Relaxed structures from a DFT study of these cases:
- an O vacancy with added NH near the interface of orthorhombic HfO2(100) on amorphous SiO2
- an O vacancy near the interface of orthorhombic HfO2(100) on amorphous SiO2

They can include metastable forms and reference structures, such as a clean host or a free molecule. Learned potentials proposed many of the starting structures, and made any amorphous part.

A periodic cell (HHf50NO173Si37, charge +3, net moment 1 μB), relaxed in r2SCAN:
262
Lattice="11.2608 0 0 0.0512 11.2991 0 0 0 25.829" pbc="T T T"
O 9.606 7.987 0.004
O 11.136 10.238 0.026
O 6.682 1.082 0.132
O 2.838 6.02 0.156
O 4.901 7.662 0.237
O 9.244 1.899 0.301
O 0.292 6.756 0.331
O 7.202 8.846 0.283
O 4.824 4.123 0.414
O 2.42 10.915 0.393
Hf 2.399 1.83 0.916
Hf 9.055 4.107 0.914
Hf 1.06 4.939 0.878
Hf 3.513 9.284 1.063
Hf 4.594 5.866 1.241
Hf 11.221 8.581 1.162
Hf 6.777 10.694 1.233
Hf 5.867 2.779 1.327
Hf 10.413 0.604 1.409
Hf 8.169 7.384 1.39
O 4.211 1.586 1.792
O 10.846 3.689 1.825
O 8.732 10.686 1.757
O 6.524 6.176 1.867
O 1.817 8.421 1.901
O 7.66 3.32 2.408
O 2.006 3.394 2.419
O 5.322 10.058 2.425
O 0.928 1.089 2.451
O 9.87 7.905 2.549
O 3.226 5.575 2.645
O 8.84 5.583 2.57
O 6.46 1.017 2.716
O 4.12 7.908 2.69
O 10.987 10.183 2.678
O 5.285 3.966 3.037
O 0.706 6.108 2.957
O 7.46 8.591 3.037
O 3.007 10.676 3.042
O 9.753 1.608 3.117
Hf 4.589 0.505 3.582
Hf 0.246 2.832 3.567
Hf 7.017 5.087 3.597
Hf 2.371 7.284 3.579
Hf 9.207 9.666 3.678
Hf 7.908 1.806 3.982
Hf 3.406 4.045 3.951
Hf 10.24 6.285 3.977
Hf 5.606 8.565 3.966
Hf 1.252 10.837 3.963
O 3.468 1.945 4.466
O 10.287 4.224 4.511
O 5.786 6.486 4.484
O 8.039 11.048 4.538
O 1.263 8.75 4.55
O 0.5 1.283 5.03
O 7.263 3.557 5.045
O 2.726 5.787 5.082
O 9.511 8.085 5.054
O 5.019 10.321 5.057
O 1.653 3.522 5.184
O 8.403 5.821 5.207
O 6.134 1.296 5.308
O 10.642 10.346 5.253
O 3.933 8.038 5.355
O 4.643 4.231 5.703
O 0.15 6.522 5.72
O 6.894 8.798 5.728
O 9.105 2.018 5.754
O 2.438 11.031 5.753
Hf 2.308 1.785 6.228
Hf 9.05 4.074 6.229
Hf 4.587 6.265 6.201
Hf 11.287 8.617 6.22
Hf 6.81 10.856 6.259
Hf 1.315 5.08 6.544
Hf 10.313 0.645 6.569
Hf 5.844 2.868 6.62
Hf 8.068 7.411 6.57
Hf 3.638 9.65 6.643
O 10.874 3.94 7.126
O 6.373 6.242 7.149
O 4.112 1.762 7.194
O 1.832 8.579 7.25
O 8.633 10.793 7.168
O 0.829 1.151 7.604
O 3.111 5.638 7.63
O 9.835 7.945 7.649
O 7.61 3.432 7.705
O 5.391 10.218 7.708
O 8.731 5.668 7.826
O 11.008 10.167 7.834
O 1.971 3.394 7.889
O 6.502 1.168 7.956
O 4.217 7.988 8.041
O 0.705 6.225 8.303
O 9.745 1.738 8.408
O 5.241 3.995 8.398
O 7.477 8.557 8.402
O 3.059 10.832 8.375
Hf 2.418 7.273 8.695
Hf 9.161 9.725 8.839
Hf 4.726 0.666 8.918
Hf 0.159 2.935 8.887
Hf 6.949 5.185 8.87
Hf 1.202 10.948 9.083
Hf 10.109 6.411 9.166
Hf 7.919 1.932 9.306
Hf 3.412 4.023 9.27
Hf 5.687 8.714 9.375
O 10.26 4.37 9.773
O 5.79 6.607 9.775
O 3.52 2.006 9.923
O 1.556 8.723 9.999
O 8.236 11.216 9.956
O 0.568 1.318 10.127
O 2.789 5.892 10.242
O 9.487 8.138 10.239
O 10.722 10.313 10.336
O 5.069 10.508 10.349
O 7.3 3.712 10.398
O 8.339 5.968 10.447
O 6.193 1.486 10.626
O 1.621 3.617 10.58
O 2.276 11.042 10.95
O 4.652 4.234 11.008
O 0.039 6.576 10.96
O 4.279 8.24 11.016
O 9.178 2.221 11.085
O 6.991 8.974 11.104
Hf 4.546 6.269 11.358
N 1.838 8.654 11.363
Hf 2.197 1.697 11.455
Hf 9.066 4.263 11.457
Hf 11.023 8.612 11.487
Hf 10.054 0.486 11.633
Hf 6.805 10.999 11.688
Hf 1.308 5.354 11.873
Hf 7.982 7.47 11.991
Hf 3.529 9.882 12.048
Hf 6.007 3.047 12.09
O 10.9 4.034 12.471
O 6.185 6.193 12.508
O 0.37 1.518 12.635
O 8.526 11.171 12.585
O 3.062 6.191 12.844
O 3.523 0.818 12.855
O 9.637 8.239 12.937
O 10.925 10.278 12.898
O 8.84 5.736 12.987
O 6.128 1.285 13.128
O 1.961 3.41 13.218
O 7.719 3.622 13.204
O 5.302 10.324 13.151
Si 0.351 2.931 13.404
O 4.566 3.387 13.491
O 0.71 6.148 13.573
Si 4.858 0.505 13.794
O 7.199 7.98 13.812
O 2.641 9.473 13.786
H 11.104 6.067 13.982
Si 10.209 9.347 14.047
Si 6.203 6.781 14.094
Si 8.161 4.879 14.22
Si 3.232 3.541 14.355
Si 3.235 6.422 14.497
O 4.724 7.072 14.585
O 0.242 8.684 14.717
O 11.078 2.809 14.861
O 6.837 5.531 14.896
O 3.111 4.945 15.108
Si 1.819 8.881 15.055
O 9.12 9.683 15.163
O 4.726 0.701 15.392
O 2.84 2.379 15.4
O 9.225 4.872 15.425
O 2.356 7.402 15.372
O 0.326 0.397 15.912
Si 11.01 1.871 16.186
Si 4.056 1.865 16.36
O 9.55 7.374 16.38
O 1.855 9.706 16.446
O 9.448 1.707 16.53
O 4.994 3.195 16.49
Si 9.219 8.956 16.644
Si 9.541 5.799 16.761
Si 0.615 10.549 17.06
O 7.439 3.165 17.242
O 0.552 2.685 17.319
O 10.924 5.172 17.306
O 10.513 9.677 17.321
O 7.812 9.135 17.443
Si 5.977 3.639 17.715
O 3.605 1.434 17.846
Si 8.632 2.258 17.814
O 8.516 5.59 17.955
O 6.01 5.205 18.149
Si 11.091 3.829 18.218
O 0.998 11.296 18.436
O 8.004 1.016 18.617
O 9.674 3.162 18.681
Si 7.078 8.916 18.91
O 5.524 2.756 18.985
Si 7.301 5.828 18.967
O 5.458 9.03 19.151
Si 4.217 1.867 19.316
O 7.346 7.388 19.32
O 0.74 4.186 19.471
O 1.259 6.839 19.675
Si 8.446 0.138 19.902
O 7.773 9.995 19.89
Si 0.361 10.917 19.885
O 10.078 11.285 19.875
O 0.53 9.33 19.989
O 4.676 0.537 20.078
O 3.282 2.683 20.373
O 7.483 5.044 20.364
Si 1.186 5.396 20.415
O 3.058 8.705 20.359
Si 1.524 8.201 20.522
Si 4.663 8.765 20.565
O 2.663 5.135 20.986
O 1.005 0.417 21.09
O 8.077 0.957 21.219
O 5.112 4.34 21.169
O 5.159 7.414 21.315
Si 3.599 3.914 21.42
Si 4.696 0.175 21.663
Si 6.609 4.624 21.66
O 0.169 5.5 21.675
O 5.056 9.901 21.658
O 1.046 7.941 22.059
O 3.284 0.444 22.349
O 7.259 3.284 22.263
Si 7.272 1.684 22.375
Si 1.706 0.652 22.508
O 5.783 1.068 22.457
O 6.501 5.779 22.799
Si 0.42 6.634 22.802
Si 5.447 7.011 22.856
O 3.428 3.658 23.021
O 1.413 2.13 23.111
O 4.072 6.683 23.642
O 1.242 10.883 23.634
O 10.319 6.79 23.655
O 6.144 8.215 23.726
O 8.087 1.386 23.754
O 1.57 6.223 23.853
Si 2.534 2.833 24.083
Si 2.794 6.955 24.624
O 3.32 1.726 24.95
Si 7.887 1.915 25.231
Si 10.106 6.438 25.229
O 2.615 8.48 25.155
Si 5.837 8.682 25.217
Si 1.131 11.069 25.212
O 1.87 3.564 25.445
O 10.603 4.775 25.465
O 7.393 3.416 25.601
O 5.167 10.108 25.622
O 0.573 1.237 25.75
O 8.569 5.889 25.8

A periodic cell (HHf50NO173Si37, charge +2), relaxed in r2SCAN:
262
Lattice="11.2608 0 0 0.0512 11.2991 0 0 0 25.829" pbc="T T T"
O 9.602 7.983 0.025
O 11.136 10.23 0.035
O 6.688 1.069 0.149
O 2.845 6.009 0.171
O 9.248 1.893 0.315
O 0.292 6.755 0.347
O 4.899 7.653 0.291
O 7.2 8.841 0.312
O 4.83 4.112 0.413
O 2.417 10.907 0.419
Hf 2.394 1.82 0.946
Hf 9.053 4.104 0.937
Hf 1.059 4.935 0.898
Hf 3.515 9.291 1.126
Hf 11.213 8.582 1.183
Hf 5.864 2.768 1.345
Hf 4.595 5.837 1.272
Hf 6.778 10.687 1.27
Hf 10.414 0.601 1.434
Hf 8.166 7.38 1.421
O 4.211 1.58 1.808
O 10.845 3.681 1.834
O 8.734 10.682 1.775
O 6.525 6.169 1.879
O 1.811 8.401 1.9
O 7.654 3.312 2.419
O 2 3.386 2.433
O 0.926 1.086 2.467
O 5.319 10.042 2.454
O 3.201 5.563 2.65
O 8.837 5.58 2.588
O 9.87 7.9 2.572
O 6.454 1.011 2.735
O 10.987 10.181 2.694
O 4.09 7.914 2.77
O 5.273 3.981 3.031
O 0.689 6.091 2.961
O 3.002 10.671 3.044
O 9.752 1.61 3.13
O 7.458 8.587 3.063
Hf 4.589 0.491 3.616
Hf 0.243 2.836 3.595
Hf 7.016 5.086 3.621
Hf 2.327 7.262 3.592
Hf 9.21 9.66 3.714
Hf 7.907 1.805 4.004
Hf 3.394 4.04 3.97
Hf 10.229 6.285 4.012
Hf 5.603 8.549 4.027
Hf 1.253 10.837 3.992
O 3.453 1.939 4.468
O 10.269 4.219 4.515
O 5.792 6.466 4.502
O 1.268 8.752 4.543
O 8.046 11.055 4.553
O 0.497 1.288 5.039
O 7.254 3.558 5.058
O 2.738 5.797 5.097
O 9.518 8.081 5.074
O 5.01 10.317 5.081
O 1.651 3.542 5.209
O 8.406 5.822 5.232
O 6.128 1.293 5.314
O 10.655 10.343 5.269
O 4.03 8.023 5.494
O 4.63 4.203 5.709
O 0.162 6.523 5.729
O 6.922 8.813 5.747
O 9.099 2.026 5.769
O 2.433 11.03 5.777
Hf 2.305 1.796 6.248
Hf 9.06 4.078 6.258
Hf 4.58 6.209 6.251
Hf 0.054 8.616 6.26
Hf 6.796 10.854 6.286
Hf 10.298 0.643 6.587
Hf 5.854 2.857 6.643
Hf 1.356 5.128 6.607
Hf 8.079 7.424 6.605
Hf 3.604 9.632 6.725
O 10.883 3.974 7.136
O 4.111 1.768 7.206
O 6.366 6.278 7.182
O 1.861 8.514 7.188
O 8.621 10.797 7.183
O 0.802 1.207 7.606
O 7.617 3.439 7.718
O 3.125 5.7 7.689
O 9.846 7.959 7.666
O 5.397 10.219 7.739
O 8.732 5.679 7.843
O 10.989 10.205 7.848
O 1.989 3.416 7.898
O 6.487 1.192 7.962
O 4.113 8.12 8.308
O 9.734 1.749 8.427
O 5.257 4.014 8.394
O 0.706 6.211 8.356
O 7.489 8.536 8.438
O 3.021 10.878 8.4
Hf 4.718 0.657 8.935
Hf 0.164 2.965 8.896
Hf 6.965 5.187 8.889
Hf 2.341 7.362 8.918
Hf 9.147 9.746 8.887
Hf 1.156 11.02 9.106
Hf 10.117 6.433 9.191
Hf 7.915 1.924 9.331
Hf 3.434 4.034 9.281
Hf 5.716 8.696 9.458
O 1.164 8.914 9.678
O 10.247 4.366 9.784
O 5.8 6.59 9.798
O 3.501 1.99 9.921
O 8.102 11.207 9.911
O 0.534 1.381 10.175
O 2.872 5.825 10.273
O 9.579 8.175 10.271
O 7.321 3.719 10.419
O 10.624 10.423 10.381
O 5.016 10.488 10.377
O 8.364 5.988 10.467
O 1.629 3.633 10.59
O 6.171 1.49 10.655
N 2.03 8.422 10.837
O 4.688 4.169 11.032
O 0.029 6.557 10.968
O 2.185 11.043 10.987
O 9.168 2.208 11.123
O 7.073 8.992 11.121
O 4.509 8.201 11.299
Hf 4.609 6.225 11.414
Hf 11.239 8.664 11.425
Hf 2.204 1.711 11.467
Hf 9.091 4.264 11.476
Hf 10.105 0.526 11.739
Hf 6.806 10.993 11.706
Hf 1.35 5.383 11.863
Hf 8.101 7.492 11.985
Hf 3.481 9.816 11.975
Hf 6.039 3.044 12.124
O 10.935 4.054 12.488
O 6.27 6.106 12.527
O 8.54 11.155 12.591
O 0.414 1.548 12.718
O 3.497 0.866 12.87
O 3.1 6.169 12.875
O 9.77 8.214 12.894
O 11.02 10.264 12.926
O 8.902 5.737 13.013
O 5.238 10.326 13.129
O 6.125 1.27 13.159
O 2 3.469 13.243
O 7.774 3.616 13.244
Si 0.4 2.983 13.443
O 4.617 3.413 13.544
O 0.745 6.224 13.55
O 2.549 9.393 13.684
Si 4.825 0.499 13.781
O 7.258 7.979 13.78
H 11.095 6.193 13.861
Si 10.264 9.305 14.026
Si 6.274 6.771 14.072
Si 8.216 4.883 14.241
Si 3.271 3.572 14.38
Si 3.303 6.432 14.513
O 4.795 7.069 14.573
O 0.246 8.647 14.793
O 11.136 2.874 14.907
O 6.914 5.56 14.934
Si 1.83 8.86 15.041
O 9.153 9.648 15.13
O 3.164 4.968 15.155
O 4.697 0.683 15.39
O 2.854 2.41 15.421
O 2.435 7.419 15.397
O 9.276 4.864 15.454
O 0.37 0.434 15.914
Si 11.058 1.905 16.205
Si 4.066 1.858 16.361
O 9.576 7.371 16.422
O 1.899 9.739 16.405
O 9.495 1.727 16.546
O 5.031 3.17 16.504
Si 9.253 8.961 16.628
Si 9.575 5.794 16.785
Si 0.653 10.565 17.038
O 7.469 3.154 17.269
O 10.543 9.703 17.3
O 0.589 2.691 17.365
O 10.956 5.178 17.355
O 7.848 9.155 17.44
Si 6.002 3.62 17.729
Si 8.671 2.257 17.833
O 3.616 1.438 17.855
O 8.542 5.567 17.972
O 6.032 5.189 18.164
Si 11.12 3.831 18.258
O 1.034 11.288 18.431
O 8.05 1.006 18.629
O 9.702 3.158 18.715
Si 7.114 8.919 18.904
O 5.545 2.742 19.003
Si 7.323 5.821 18.972
O 5.494 9.03 19.167
Si 4.228 1.863 19.325
O 7.374 7.387 19.3
O 0.763 4.179 19.519
O 1.302 6.829 19.702
Si 8.487 0.129 19.916
O 7.813 9.987 19.897
Si 0.404 10.907 19.881
O 10.12 11.274 19.895
O 0.574 9.319 19.975
O 4.671 0.524 20.084
O 3.303 2.682 20.39
O 7.496 5.061 20.383
O 3.096 8.699 20.388
Si 1.212 5.393 20.453
Si 1.558 8.198 20.54
Si 4.704 8.764 20.585
O 2.684 5.126 21.03
O 1.051 0.395 21.093
O 8.11 0.947 21.233
O 5.133 4.33 21.195
O 5.196 7.416 21.343
Si 3.621 3.901 21.45
Si 4.715 0.175 21.671
Si 6.631 4.626 21.678
O 0.184 5.513 21.701
O 5.098 9.906 21.671
O 1.053 7.955 22.071
O 7.298 3.285 22.263
O 3.309 0.43 22.375
O 5.802 1.085 22.444
Si 7.299 1.685 22.382
Si 1.73 0.639 22.525
O 6.518 5.774 22.825
Si 0.43 6.65 22.828
Si 5.462 7.006 22.889
O 3.451 3.637 23.048
O 1.431 2.122 23.116
O 4.084 6.672 23.663
O 10.327 6.8 23.676
O 1.254 10.878 23.651
O 8.091 1.381 23.769
O 6.143 8.208 23.77
O 1.584 6.24 23.869
Si 2.542 2.82 24.108
Si 2.809 6.961 24.654
O 3.318 1.708 24.972
O 2.64 8.484 25.175
Si 1.135 11.061 25.231
Si 7.89 1.905 25.251
Si 10.106 6.437 25.251
Si 5.826 8.673 25.263
O 1.871 3.557 25.46
O 10.603 4.773 25.478
O 7.395 3.407 25.612
O 5.161 10.101 25.659
O 0.574 1.23 25.763
O 8.57 5.886 25.819

A periodic cell (HHf50NO173Si37, charge +1, net moment 1 μB), relaxed in r2SCAN:
262
Lattice="11.2608 0 0 0.0512 11.2991 0 0 0 25.829" pbc="T T T"
O 9.63 7.991 0.002
O 11.149 10.242 0.026
O 6.692 1.092 0.137
O 2.859 6.024 0.174
O 4.922 7.651 0.216
O 9.257 1.921 0.311
O 0.321 6.771 0.331
O 7.223 8.851 0.27
O 4.837 4.143 0.429
O 2.436 10.924 0.387
Hf 2.4 1.851 0.936
Hf 9.063 4.127 0.947
Hf 1.074 4.959 0.93
Hf 3.533 9.292 1.064
Hf 11.239 8.592 1.176
Hf 6.792 10.7 1.242
Hf 4.608 5.882 1.282
Hf 10.419 0.623 1.428
Hf 5.871 2.798 1.352
Hf 8.188 7.392 1.399
O 8.744 10.708 1.748
O 4.215 1.599 1.786
O 10.856 3.696 1.839
O 6.545 6.187 1.872
O 1.84 8.43 1.889
O 0.942 1.102 2.45
O 7.666 3.33 2.421
O 2.014 3.407 2.43
O 5.316 10.065 2.402
O 9.886 7.913 2.55
O 8.853 5.597 2.574
O 4.145 7.895 2.643
O 6.462 1.025 2.718
O 3.227 5.581 2.675
O 10.991 10.201 2.668
O 5.288 3.984 3.047
O 0.72 6.113 2.953
O 7.473 8.622 3.008
O 3.013 10.681 3.036
O 9.761 1.622 3.121
Hf 4.59 0.521 3.593
Hf 0.259 2.85 3.599
Hf 7.023 5.105 3.633
Hf 2.407 7.307 3.6
Hf 9.228 9.672 3.696
Hf 7.912 1.819 4.005
Hf 3.413 4.065 4.009
Hf 10.262 6.289 4.002
Hf 5.622 8.567 3.956
Hf 1.255 10.846 3.969
O 3.471 1.962 4.467
O 10.289 4.224 4.516
O 5.788 6.503 4.481
O 1.235 8.753 4.503
O 8.045 11.059 4.527
O 0.5 1.296 5.021
O 9.517 8.086 5.044
O 5.031 10.329 5.033
O 7.26 3.566 5.054
O 2.724 5.816 5.119
O 1.66 3.545 5.216
O 8.421 5.816 5.199
O 3.911 8.063 5.247
O 10.655 10.351 5.24
O 6.132 1.308 5.301
O 4.634 4.254 5.732
O 0.151 6.513 5.735
O 6.896 8.798 5.701
O 2.434 11.044 5.734
O 9.109 2.026 5.762
Hf 0.06 8.608 6.242
Hf 2.292 1.801 6.259
Hf 9.06 4.082 6.266
Hf 4.543 6.333 6.258
Hf 6.804 10.867 6.258
Hf 10.318 0.639 6.579
Hf 5.827 2.881 6.643
Hf 1.35 5.122 6.639
Hf 8.073 7.404 6.569
Hf 3.63 9.647 6.607
O 6.386 6.205 7.108
O 1.897 8.527 7.138
O 8.623 10.796 7.149
O 4.101 1.737 7.202
O 10.884 3.96 7.165
O 0.822 1.141 7.589
O 9.846 7.937 7.628
O 7.6 3.435 7.703
O 3.137 5.648 7.689
O 5.394 10.213 7.69
O 8.745 5.666 7.82
O 10.985 10.174 7.786
O 6.487 1.163 7.936
O 1.978 3.384 7.919
O 4.254 7.953 7.853
O 0.756 6.244 8.348
O 7.479 8.518 8.343
O 9.732 1.736 8.425
O 5.233 3.95 8.427
O 3.063 10.784 8.374
Hf 9.156 9.712 8.821
Hf 4.717 0.648 8.942
Hf 0.173 2.885 8.916
Hf 6.913 5.213 8.883
Hf 2.481 7.407 8.856
Hf 1.205 10.815 9.102
Hf 10.162 6.402 9.158
Hf 7.888 1.928 9.301
Hf 3.41 4.048 9.322
Hf 5.663 8.684 9.29
O 5.663 6.597 9.684
O 1.199 8.747 9.664
O 10.294 4.347 9.836
O 8.171 11.202 9.911
O 3.514 1.965 9.98
O 0.608 1.242 10.107
O 9.545 8.148 10.213
O 2.707 5.828 10.252
O 5.032 10.442 10.348
O 10.621 10.379 10.293
O 7.266 3.708 10.38
O 8.376 5.955 10.374
O 3.849 8.19 10.53
O 6.145 1.457 10.573
O 1.594 3.526 10.608
O 4.623 4.306 11.048
O 0.032 6.574 11.016
O 6.948 8.927 10.964
O 2.218 10.854 11.041
O 9.088 2.195 11.129
Hf 4.449 6.391 11.429
Hf 11.276 8.698 11.352
Hf 2.168 1.565 11.479
Hf 8.994 4.26 11.473
Hf 9.982 0.447 11.647
Hf 6.771 10.947 11.629
Hf 1.19 5.211 11.818
Hf 8.183 7.523 11.831
Hf 5.902 3.042 12.046
O 6.369 6.305 12.141
Hf 3.541 9.712 12.142
N 1.897 8.36 12.26
O 10.806 3.94 12.497
O 0.289 1.447 12.621
O 8.489 11.036 12.559
O 3.537 0.781 12.846
O 2.96 5.803 12.815
H 2.214 7.548 12.765
O 9.86 8.149 12.851
O 10.988 10.258 12.867
O 8.771 5.77 12.959
O 6.136 1.268 13.075
O 4.622 7.698 13.137
O 5.328 10.31 13.129
O 1.901 3.205 13.239
O 7.46 3.771 13.184
Si 0.274 2.84 13.419
O 4.503 3.3 13.524
Si 6.088 7.167 13.568
O 7.294 8.193 13.553
Si 4.881 0.484 13.76
O 0.783 5.765 13.785
Si 10.338 9.239 13.982
O 2.741 9.767 14.038
Si 7.814 5.108 14.123
Si 3.16 3.405 14.367
Si 2.259 6.005 14.353
O 6.463 5.935 14.599
O 0.364 8.657 14.752
O 11 2.669 14.881
O 2.558 7.362 15.146
Si 1.936 8.87 15.104
O 9.233 9.597 15.102
O 2.905 4.779 15.17
O 4.812 0.66 15.376
O 2.845 2.232 15.435
O 8.712 4.94 15.446
O 0.403 0.274 15.951
Si 11.029 1.73 16.203
Si 4.107 1.784 16.349
O 9.514 7.325 16.377
O 5.004 3.149 16.486
O 9.477 1.515 16.6
Si 9.238 8.916 16.596
O 1.889 9.509 16.603
Si 9.41 5.743 16.683
O 10.805 4.987 17.022
Si 0.647 10.424 17.107
O 7.457 3.074 17.22
O 0.553 2.591 17.323
O 7.823 9.138 17.403
O 10.513 9.602 17.352
Si 6.008 3.593 17.684
Si 8.633 2.164 17.817
O 3.693 1.35 17.854
Si 11.042 3.787 18.105
O 6.078 5.167 18.085
O 8.618 5.563 18.062
O 1.015 11.215 18.47
O 7.952 0.982 18.669
O 9.669 3.095 18.658
Si 7.09 8.904 18.869
O 5.545 2.769 18.992
Si 7.321 5.8 18.959
O 5.474 9.057 19.152
Si 4.262 1.845 19.316
O 0.658 4.301 19.33
O 7.309 7.368 19.266
O 1.257 6.885 19.667
O 10.022 0.01 19.882
Si 8.436 0.097 19.93
O 7.817 9.931 19.886
Si 0.353 10.922 19.92
O 4.756 0.553 20.122
O 0.503 9.342 20.111
O 3.286 2.652 20.348
O 7.455 5.045 20.373
Si 1.152 5.419 20.354
O 3.071 8.725 20.353
Si 1.542 8.215 20.556
Si 4.68 8.776 20.565
O 2.625 5.091 20.899
O 0.985 0.461 21.104
O 5.076 4.347 21.159
O 8.043 0.872 21.269
O 5.17 7.418 21.31
Si 3.566 3.897 21.391
O 0.174 5.502 21.648
Si 4.704 0.174 21.7
Si 6.576 4.607 21.654
O 5.053 9.898 21.678
O 1.118 7.901 22.094
O 7.224 3.252 22.224
O 3.271 0.455 22.334
Si 7.263 1.659 22.406
Si 1.697 0.673 22.523
O 5.777 1.041 22.539
O 6.484 5.758 22.797
Si 0.454 6.596 22.814
Si 5.448 7.007 22.856
O 3.389 3.668 22.994
O 1.397 2.147 23.125
O 4.069 6.679 23.626
O 1.244 10.895 23.64
O 10.352 6.771 23.659
O 6.16 8.204 23.718
O 8.109 1.42 23.771
O 1.596 6.17 23.863
Si 2.521 2.855 24.098
Si 2.806 6.943 24.637
O 3.316 1.743 24.944
O 2.63 8.474 25.138
Si 10.131 6.442 25.243
Si 5.857 8.679 25.214
Si 1.139 11.079 25.224
Si 7.896 1.936 25.256
O 1.875 3.584 25.463
O 10.622 4.786 25.494
O 7.399 3.435 25.616
O 5.183 10.105 25.601
O 0.581 1.248 25.752
O 8.585 5.898 25.799
